Simulation summary

compound, symmetry, case, theory, result
Mg2ZnO3, Immm, -, PBEsol, lattice constant a 2.996 Å; lattice constant b 4.229 Å; lattice constant c 8.969 Å
(0 1 0) Al3PAsSb surface, Cm, d_slab = 8.2 Å, PBEsol, electron affinity 4.35 eV